We ran DFT (r2SCAN) on a neutral lithium vacancy defect in tavorite-type LiCoSO4F (32-atom cell) and found that its total magnetic moment per cell is 13 μB and its highest spin moment of any atom is 2.844 μB.
When the (001) facet of Al1 Hf8 in I4/mmm (4.3 Å film) is calculated with MS-PBEl, the electronic DOS in a window of about ±0.2 eV centered on the Fermi energy is 0.944 states/eV per atom.